At the HISS level, an O vacancy plus 2 H near the a-SiO2/a-InGaZnO4 heterointerface, model 2 (1.2 Å into the amorphous InGaZnO4 from interface 1) (remark: one site in one model; the passivant doesn't stay bonded at the defect; the defect moves or rebonds away from this site; an unsure charge correction; not checked against measurements) shows a total detachment energy of 2 H to free atoms, Fermi level at the conduction band edge of amorphous InGaZnO4 of 4.85 eV.
According to r2SCAN meta-GGA, O vacancy with 2 added H atoms near the amorphous HfO2/amorphous InGa3Zn2O8 interface (1.0 Å into the amorphous HfO2 from interface 1) (remark: one site in one model; includes a wider rearrangement of the stack; a lower structure may be missing; the passivant doesn't stay bonded at the defect; not checked against measurements) has a total energy gain from adding 2 free H atoms, with the Fermi level at the top of the valence band of amorphous InGa3Zn2O8 of 8.87 eV, a total binding energy with respect to 2 isolated H atoms (positive = stable), Fermi level at the middle of the a-InGa3Zn2O8 band gap of 7.16 eV and a total detachment energy of 2 H to free atoms, Fermi level at the conduction band edge of amorphous InGa3Zn2O8 of 5.45 eV.
According to r2SCAN meta-GGA, O vacancy with 2 added H atoms near the amorphous HfO2/amorphous InGaZn4O7 interface (1.8 Å into the amorphous InGaZn4O7 from interface 1) (remark: one site in one model; a lower structure may be missing; the passivant doesn't stay bonded at the defect; not checked against measurements) has a total energy gain from adding 2 free H atoms, with the Fermi level at the top of the valence band of amorphous InGaZn4O7 of 8.71 eV, a total binding energy with respect to 2 isolated H atoms (positive = stable), Fermi level at the middle of the a-InGaZn4O7 band gap of 7.39 eV and a total detachment energy of 2 H to free atoms, Fermi level at the conduction band edge of amorphous InGaZn4O7 of 6.07 eV.
At the r2SCAN meta-GGA level, a near-interfacial (V_O + 2 H) defect in the a-Al2O3/bixbyite In2O3(001) heterostructure (7.3 Å into the bixbyite In2O3 from interface 1) (remark: one site in one model; the passivant doesn't stay bonded at the defect; an unsure charge correction; not checked against measurements) shows a binding energy (positive if bound) relative to 2 free H atoms (Fermi level at the VBM of bixbyite In2O3) of 7.97 eV and a binding energy (positive if bound) relative to 2 free H atoms (Fermi level at mid-gap of bixbyite In2O3) of 6.30 eV.
At the r2SCAN meta-GGA level, O vacancy with 2 added H atoms near the amorphous Al2O3/amorphous InGaZn4O7 interface (0.2 Å into the amorphous InGaZn4O7 from interface 2) (remark: one site in one model; includes a wider rearrangement of the stack; not checked against measurements) shows a binding energy of 2 H relative to free atoms (positive = bound), in charge state +1 before and after of 4.58 eV and a binding energy of 2 H relative to free atoms (positive = bound), in charge state 0 before and after of 4.67 eV.
At the HISS level, O vacancy with 2 added H atoms near the amorphous Al2O3/amorphous InGaZnO4 interface (6.4 Å into the amorphous InGaZnO4 from interface 1) (remark: one site in one model; the defect moves or rebonds away from this site; a lower structure may be missing; the passivant doesn't stay bonded at the defect; its depth differs with its charge; not checked against measurements) shows a total energy gain from adding 2 free H atoms, with the Fermi level at the top of the valence band of amorphous InGaZnO4 of 11.26 eV and a total binding energy with respect to 2 isolated H atoms (positive = stable), Fermi level at the middle of the a-InGaZnO4 band gap of 7.71 eV.
At the HISS level, In vacancy with 2 added H atoms near the amorphous Al2O3/amorphous In3GaZn2O8 interface (2.3 Å into the amorphous In3GaZn2O8 from interface 1) (remark: one site in one model; not checked against measurements) shows a binding energy of 2 H relative to free atoms (positive = bound), in charge state 0 before and after of 8.34 eV.
According to r2SCAN meta-GGA, V_O–2H complex near the interface of m-HfO2(001) on a-SiO2 (0.5 Å into the monoclinic HfO2 from interface 2) (remark: one site in one model; includes a wider rearrangement of the stack; not checked against measurements) has a binding energy of 2 H relative to free atoms (positive = bound), in charge state +1 before and after of 5.14 eV, a binding energy of 2 H relative to free atoms (positive = bound), in charge state 0 before and after of 6.69 eV, a binding energy (positive if bound) relative to 2 free H atoms (Fermi level at mid-gap of monoclinic HfO2) of 6.19 eV and a binding energy (positive if bound) relative to 2 free H atoms (Fermi level at the CBM of monoclinic HfO2) of 6.48 eV.